Calculated properties

We ran r2SCAN meta-GGA on NaBi₂SbO₆ [R3] and found that its NN Sb–O separation is 1.97 Å, its NN Na–O separation is 2.25 Å and its NN Bi–O separation is 2.27 Å.
We ran r2SCAN meta-GGA on Cu₆PS₅Br [R3c] and found that its NN P–S separation is 2.06 Å, its NN Cu–S separation is 2.25 Å and its NN Cu–Br separation is 2.64 Å.
When Ag5Au7 [C2/m] is calculated with r2SCAN meta-GGA, the minimum Au–Au interatomic distance is 2.88 Å and the NN Ag–Au separation is 2.89 Å.
We ran r2SCAN meta-GGA on CsRb3Mg2Sn2 [Pm] and found that its NN Mg–Sn separation is 2.78 Å, its NN Rb–Sn separation is 3.93 Å, its NN Cs–Rb separation is 3.95 Å and its minimum Rb–Rb interatomic distance is 3.96 Å.
We ran r²SCAN+U+rVV10 on KCdCo₂Br₈ [P1] and found that its NN Co–Br separation is 2.39 Å, its NN Cd–Br separation is 2.71 Å and its NN K–Br separation is 3.26 Å.
We ran r2SCAN meta-GGA on Hf₄Co₂In₄Sn [P2/m] and found that its NN Hf–Co separation is 2.61 Å, its NN Co–In separation is 2.77 Å and its NN In–Sn separation is 3.00 Å.
We ran r2SCAN meta-GGA on Y₆Ru₅Pd [Immm] and found that its NN Y–Ru separation is 2.91 Å and its NN Y–Pd separation is 2.98 Å.
We ran r2SCAN meta-GGA on BaAg₂ZnIn [Imm2] and found that its NN Ag–Zn separation is 2.67 Å, its NN Zn–In separation is 2.77 Å and its NN Ba–Ag separation is 3.51 Å.